Task: estimate the DFT-PBEsol result for stannite-type Cu$_{2}$HgSnSe$_{4}$.
Answer: formation energy from the elements -0.3 eV per atom

Task: estimate the DFT-HSE06 result for Pb$_{6}$SSe$_{5}$ in C2/m, No. 12 (-0.5% (100) biaxial strain).
Answer: theoretical energy gap 0.7 eV

Q: What does DFT (LDA) give for TiV$_{4}$W in F$\bar{4}$3m, No. 216?
A: The DOS within ~0.2 eV of E$_{F}$ is 1.558 states/eV per atom.

Q: What does HLE16 give for Hf$_{2}$Rh$_{2}$AsP in P$\bar{4}$m2, No. 115?
A: The CBM effective mass is 0.28 m_0.

Q: What does PET-OMAD-S (machine-learned potential) give for aluminium thiophosphate (AlPS$_{4}$) in I$\bar{4}$, No. 82 (remark: without LO-TO splitting)?
A: The highest phonon wavenumber at q = 0 (without LO–TO splitting) is 539 cm^-1.

Q: What does DFT (LDA) give for BaMgNa$_{2}$V$_{2}$O$_{8}$ in P$\bar{3}$, No. 147?
A: The V/N is 13 Å3/atom.

Q: What does DFT-HSE06 give for D022-MgAl3 in I4/mmm?
A: The theoretical energy gap is 0.0 eV.

Q: What does DFT-HSE06 give for ScNiZn$_{4}$ in P$\bar{6}$m2, No. 187?
A: The theoretical energy gap is 0.0 eV.

Task: estimate the r2SCAN+D4 result for In$_{4}$AlPAs$_{4}$ in Imm2, No. 44 (uniaxial strain ε = +2% along [100]).
Answer: elastic strain energy 2.820 meV/atom and uniaxial normal stress (compression negative) 1.696 GPa

Q: What does HSE06+D3(BJ) give for VF$_{2}$Cl$_{2}$ in P2/c, No. 13 (at p = 1.5 GPa)?
A: The theoretical energy gap is 2.2 eV.

Task: estimate the DFT-PBEsol result for CuGaC$_{4}$N$_{4}$ in P$\bar{4}$3m, No. 215 (uniaxial strain ε = +1.5% along [111]).
Answer: V/N 19 Å3/atom

Task: estimate the DFT-r2SCAN result for CaBi$_{2}$SnO$_{6}$ in R3, No. 146 (at p = 6 GPa).
Answer: theoretical energy gap 3.5 eV